DFT results

## the reaction CCCHCHCC* → CCCHCCC* + H* on Mo(321)
harmonic transition-state theory on rev-vdW-DF2 results
remark: this method missed its lab check on barriers
log10(k1/s⁻¹), forward step, T = 200 °C: 3.7
log10(k1/s⁻¹), forward step, T = 300 °C: 5.3
log10(k1/s⁻¹), forward step, T = 400 °C: 6.5
log10 of the reverse reaction rate per site in s⁻¹ at unit coverages and 300 °C: 5.0

## CHC(C)C(CH3)CO* dissociation into CCC(CH3)CO* and CH* on Ru(10-15)
harmonic transition-state theory on optB88-vdW//rev-vdW-DF2 results
remark: the same calculation in rev-vdW-DF2 missed its lab check on barriers
log10(k1/s⁻¹), forward step, T = 200 °C: -1.6
log10(k1/s⁻¹), forward step, T = 300 °C: 0.9
log10(k1/s⁻¹), forward step, T = 400 °C: 2.6
log10 of the reverse reaction rate per site in s⁻¹ at unit coverages and 300 °C: -1.0

## the reaction RhO(CH2CHCH2)* → Rh(CH2CHCH2)* + O* on Rh(211)
harmonic transition-state theory on optB88-vdW//rev-vdW-DF2 results
remark: the same calculation in rev-vdW-DF2 missed its lab check on barriers
log10(k1/s⁻¹), forward step, T = 200 °C: 9.2
log10(k1/s⁻¹), forward step, T = 300 °C: 10.0
log10(k1/s⁻¹), forward step, T = 400 °C: 10.5
log10 of the reverse reaction rate per site in s⁻¹ at unit coverages and 300 °C: 7.7

## IrH(CO)3* dissociation into IrH(CO)2* and CO* on Ir(111)
harmonic transition-state theory on optB88-vdW//rev-vdW-DF2 results
remark: the same calculation in rev-vdW-DF2 missed its lab check on barriers
log10(k1/s⁻¹), forward step, T = 200 °C: 12.8
log10(k1/s⁻¹), forward step, T = 300 °C: 12.8
log10(k1/s⁻¹), forward step, T = 400 °C: 12.8
log10 of the reverse reaction rate per site in s⁻¹ at unit coverages and 300 °C: 8.0